* orthorhombic ordered Ta<sub>0.5</sub>Nb<sub>0.5</sub>N (Pmm2), +3% biaxial strain in the (001) plane: GGA-PBEsol volume 11.1 Å³/atom
* rhombohedral B<sub>6</sub>P (R-3m), at 6 GPa: LDA theoretical band gap 2.45 eV [measured: B6P (boron carbide type, R-3m) at ambient pressure: band gap 3.3 eV (300 K, indirect, E perpendicular to c, optical absorption)]